According to r²SCAN, Cs4CdZnGe2 [C2/m, no. 12] (-1.5% biaxial strain in the (001) plane) has a cell parameter a of 8.040 Å, a b-axis length of 11.51 Å, a c of 6.858 Å, a theoretical density of 4.472 g cm⁻³, an avg. NN distance r_NN of 3.148 Å and a shortest Ge–X distance (X in the first shell) of 2.406 Å. According to GGA-PBEsol, Hf2MoCo6Al3 [P4/mmm] has a cell parameter a of 2.984 Å, a c of 17.48 Å, a theoretical density of 9.468 g cm⁻³, an avg. NN distance r_NN of 2.547 Å, a shortest Mo–X distance (X in the first shell) of 2.560 Å and a longest Mo bond length in the first coordination shell of 2.984 Å. According to r²SCAN, PdPt2NiGe2 [P3m1, no. 156] (at 3 GPa) has a cell parameter a of 3.995 Å, a c of 6.428 Å, a theoretical density of 13.10 g cm⁻³, an avg. NN distance r_NN of 2.441 Å, a shortest Ni–X distance (X in the first shell) of 2.372 Å and a longest Ni bond length in the first coordination shell of 2.754 Å. At the HSE06+D3 level, Si2H4O2SSe [Pc] (at 3 GPa) shows a cell parameter a of 5.444 Å, a b-axis length of 5.897 Å, a c of 8.118 Å, a theoretical density of 2.695 g cm⁻³, an avg. NN distance r_NN of 1.574 Å and a shortest Si–X distance (X in the first shell) of 1.455 Å.